Calculated properties

Q: What does LAK on r2SCAN geometries give for an O atom (bonded to 2 Ga and 1 Zn; 3.43 Å from the defect) at an O vacancy (charge +2; the missing O was bonded to 1 In and 2 Zn; nearest metals Zn at 2.2 Å, In at 2.4 Å, Zn at 3.0 Å, Ga at 3.1 Å and Ga at 3.2 Å) in a-InGaZnO4 at a low density of 5.24 g/cm³ (remark: such values missed their lab check; a learned potential made the glass)?
A: The quadrupole coupling C_Q of ¹⁷O is 5.74 MHz.